First-principles data

With r²SCAN+rVV10, we obtain for the reaction PhSH → SPh* + H* (by S-H scission; PhSH = benzenethiol) on amorphous Al<sub>2</sub>O<sub>3</sub> with 7.2×10¹⁴ OH/cm² (1.11 nm² surface unit cell) (remark: this method missed its lab check on barriers; one patch of a glass that a learned potential made; the slab has a lower form) an activation barrier (from the adsorbed state) of 0.73 eV and a transition-state energy (relative to the separated reactants) of -0.34 eV.

With r²SCAN+rVV10, we obtain for the reaction OH* + FC6H4NH2 → C6H5FN* + H2O on methylated amorphous SiO<sub>2</sub> with 2.8 Si-CH<sub>3</sub>/nm² and 1.4 OH/nm² (model of SiOCH) (1.45 nm² surface unit cell) (remark: this method missed its lab check on barriers; one patch of a glass that a learned potential made; the slab may have a lower form) an activation barrier (from the adsorbed state) of 1.80 eV and a transition-state energy (relative to the separated reactants) of 0.86 eV.

With r²SCAN+rVV10, we obtain for the reaction GaCl3(g) → GaCl2* + Cl* (dissociative adsorption) at two neighbouring atoms of a step's edge (bare Si and bare Si) on otherwise hydrogen-terminated Si(001) 2x1 surface with non-rebonded SB-type steps (surface cell area 4.73 nm²) (remark: this method missed its lab check on barriers; a barrierless path may exist; a higher saddle may lie on the way; a spin crossing wasn't calculated; the saddle covers only a later part of the step) an activation barrier (from the start of the path) of 0.01 eV, a transition-state energy (relative to the separated reactants) of -2.43 eV, a reverse barrier of 0.45 eV and an overall barrier (largest rise from any state to a later one) of 0.01 eV.

With ωB97M-V//r²SCAN+rVV10, we obtain for the ligand transfer F* + SiHCl(CH3)2 → Cl* + SiHF(CH3)2, which hands Cl to a top Hf atom (originally bonded to 5 F and 3 O) on fluorinated (-111) surface of monoclinic HfO<sub>2</sub> with 18.3 F atoms per nm² (surface unit cell of 1.31 nm²) (remark: r2SCAN+rVV10 missed its lab check on barriers; a lower path may exist; the starting site has a lower form; the surface is metastable, as it has a lower form) an activation barrier (from the adsorbed state) of 1.62 eV, a transition-state energy (relative to the separated reactants) of 0.96 eV and a reverse barrier (from the adsorbed products) of 0.52 eV.

With RPBE//r²SCAN+rVV10, we obtain for the reaction BH3(g) → BH2* + H* (dissociative adsorption; BH2 goes to the Ge atom and H to the Si atom) at the two atoms of one dimer (bare Ge and bare Si) on 2×1-reconstructed clean Ge(001) (surface cell area 2.56 nm²) (remark: r2SCAN+rVV10 missed its lab check on barriers) an activation barrier (from the adsorbed state) of 0.14 eV and a transition-state energy (relative to the separated reactants) of -1.05 eV.

Calculations on the reaction [C4H7O2]* + MoCl5 → Cl* + [C4H7O2]MoCl4 at a full inhibitor layer of butanoic acid (bound by nPrCOOH + NH2* → C4H7O2* + NH3; 4.3 per nm²) on amorphous Si<sub>3</sub>N<sub>4</sub> surface with 4.3 NH<sub>2</sub> nm⁻² and 4.3 NH nm⁻² (1.16 nm² surface unit cell) with optB88-vdW//r²SCAN+rVV10 (remark: not checked against measurements; a structure isn't fully relaxed; from a constrained structure, not a true saddle; its edge-sharing tetrahedra may be unusually reactive; its electronic state is in doubt; one patch of a glass that a learned potential made; other bonds change too; the slab has a lower form) yield an activation barrier (from the adsorbed state) of 4.42 eV.

With r²SCAN+rVV10, we obtain for the reaction Si(nPr)(OMe)3 → C6H15O3Si* + H* (by C-H scission; Si(nPr)(OMe)3 = trimethoxy(propyl)silane) on clean Cu(111) (1.48 nm² surface unit cell) (remark: this method missed its lab check on barriers) an activation barrier (from the adsorbed state) of 1.35 eV and a transition-state energy (relative to the separated reactants) of 0.07 eV.

Calculations on the reaction NH2* + aniline → NHPh* + NH3 on amorphous Si<sub>2</sub>N<sub>2</sub>O surface terminated with 1.7 NH<sub>2</sub>, 3.4 OH and 3.4 NH groups per nm² (1.18 nm² surface unit cell) with rev-vdW-DF2//r²SCAN+rVV10 (remark: r2SCAN+rVV10 missed its lab check on barriers; a lower path may exist; its edge-sharing tetrahedra may be unusually reactive; one patch of a glass that a learned potential made; the slab has a lower form) yield an activation barrier (from the adsorbed state) of 1.57 eV and a transition-state energy (relative to the separated reactants) of 0.82 eV.

Calculations on the reaction MoO2Cl2 → MoO2Cl* + Cl* at a full inhibitor layer of butylphosphonic acid (bound by BuPO3H2 → PC4H10O3* + ½ H2; 5.6 per nm²), less one molecule per cell, on pristine (100) surface of TiN (1.78 nm² surface unit cell) with rev-vdW-DF2//r²SCAN+rVV10 (remark: not checked against measurements; the adsorbed precursor is ionized, so this holds only at about one per cell) yield an activation barrier (from the adsorbed state) of 1.18 eV.

Calculations on the reaction OH* + EtSH → SEt* + H2O (surface group's replacement) on hydroxylated anatase TiO<sub>2</sub>(001) with 4.7 terminal OH/nm² (surface cell area 1.28 nm²) with HSE06-D3(BJ)//r²SCAN+rVV10 (remark: not checked against measurements; the barrier may be largely the molecule's release from another site) yield an activation barrier (from the adsorbed state) of 0.95 eV, a transition-state energy (relative to the separated reactants) of 0.19 eV, a reverse barrier (from the adsorbed products) of 0.26 eV and an overall barrier (largest rise from any state to a later one, desorption included) of 0.95 eV.